DFT results

## Ta3Ge2Si4 [C222]
rev-vdW-DF2 results
N(E) within ~0.2 eV of EF: 0.358 states/eV per atom

## BaRuTe [P-6m2]
PBEsol results
N(E) within ~0.2 eV of EF: 1.139 states/eV per atom
polarization-averaged intraband plasma energy: 4.330 eV
ab-plane unscreened plasma frequency: 5.262 eV
c-axis Drude plasma frequency: 0.929 eV
direction-averaged ρλ: 12.07 10⁻¹⁶ Ω m²
in-plane ρλ product: 8.195 10⁻¹⁶ Ω m²

## PdRh2Zn [I-4m2]
HSE06 results
N(E) within ~0.2 eV of EF: 0.446 states/eV per atom
average vF: 3.412 10⁵ m/s

## Ta4ON [I-4m2]
AM05 results
N(E) within ~0.2 eV of EF: 0.428 states/eV per atom

## FeGeN2 [P63/mmc]
PBEsol+SOC results
N(E) within ~0.2 eV of EF: 0.448 states/eV per atom
maximum spin magnetic moment on a single atom: 1.515 μ_B
magnitude of the largest atomic orbital magnetic moment: 0.007 μ_B

## W2AuPd3 [Pmm2], +2.4% [001] uniaxial strain
HSE06 results
N(E) within ~0.2 eV of EF: 0.403 states/eV per atom
energy relative to the unstrained structure: 7.883 meV per atom
uniaxial stress (tension positive): 6.744 GPa

## Co4Al3Ge [P4/mmm]
r²SCAN results
N(E) within ~0.2 eV of EF: 0.338 states/eV per atom
DOS spin polarization near EF: 55.66 %
maximum spin magnetic moment on a single atom: 0.792 μ_B

## Sc2TiN2 [R-3m], in the unit cell of Sc2ZrN2
LDA results
N(E) within ~0.2 eV of EF: 0.526 states/eV per atom

## PtNiCoAl3 [P4mm]
r²SCAN-L results
N(E) within ~0.2 eV of EF: 0.486 states/eV per atom

## Ni5Ag [Cmmm]
PBEsol results
N(E) within ~0.2 eV of EF: 1.699 states/eV per atom
DOS spin polarization near EF: -78.96 %
G_Hill: 80.54 GPa
VRH-averaged elastic modulus E: 213.2 GPa
maximum spin magnetic moment on a single atom: 0.604 μ_B
Poisson's ratio (Voigt–Reuss–Hill average): 0.323

## Au3Cu [I4/mmm], (100)-plane biaxial strain: +1.2%
r²SCAN+D4 results
N(E) within ~0.2 eV of EF: 0.258 states/eV per atom
average vF: 11.94 10⁵ m/s
energy relative to the unstrained structure: 0.434 meV per atom
average in-plane stress (tensile positive): 0.294 GPa

## La2Pd2GeAs [P-6m2], at p = 4 GPa
r²SCAN results
N(E) within ~0.2 eV of EF: 0.551 states/eV per atom

## VReP2 [P-3m1]
r²SCAN-L results
N(E) within ~0.2 eV of EF: 0.556 states/eV per atom
average vF: 3.912 10⁵ m/s

## PdPtAgGa [I4/mmm], +2% biaxial strain in the (001) plane, other dimensions held
r²SCAN results
N(E) within ~0.2 eV of EF: 0.284 states/eV per atom
energy relative to the unstrained structure: 12.36 meV per atom
average in-plane stress (tensile positive): 6.038 GPa

## Pd3Cu [Pmm2]
PBEsol results
N(E) within ~0.2 eV of EF: 1.452 states/eV per atom
average vF: 2.363 10⁵ m/s
G_Hill: 53.93 GPa
VRH-averaged elastic modulus E: 148.0 GPa
polarization-averaged intraband plasma energy: 4.697 eV
direction-averaged ρλ: 7.562 10⁻¹⁶ Ω m²

## Sr2ZnAl6 [C2/m], on the lattice of Ca2ZnAl6
r²SCAN+SOC results
N(E) within ~0.2 eV of EF: 0.327 states/eV per atom